First-principles data

alpha-cristobalite SiO2 (101) surface carrying 4.9 × 10¹⁴ single silanols/cm², band of the O-C stretch of CH3 bonded to O (mixed with the bend of CH bonded to two C and Hf; 2 modes per cell) at the reacting site after the step O-H* + Hf(MeCp)2Me(OMe) → O-Hf(MeCp)2(OMe)* + CH4, 1.6 nm² surface cell by r2SCAN+rVV10 (remark: the product may have lower forms) -> average length of the stretching bonds 1.420 Å, Cartesian interatomic force constant along the bond 20.3 eV/Å², participation of the named motion in the band 40 %
monoclinic HfO2 (P21/c), Sr on Hf's site next to interstitial H, charge 0, spin 1/2, about C1 symmetry, nucleus: O with 1 O at 2.08 Å and 4 Hf at 2.18 to 2.44 Å, 2.08 Å from the atom with the most spin by DD-PBE0 on HSE06 geometries (remark: this charge is never the stable one) -> isotropic part of the ¹⁷O hyperfine tensor -78.8 MHz, ¹⁷O dipolar hyperfine coupling T (A∥ = a_iso + 2T) -66.9 MHz, e²qQ/h for ¹⁷O -6.32 MHz, Voronoi spin population of the atom 0.409 electrons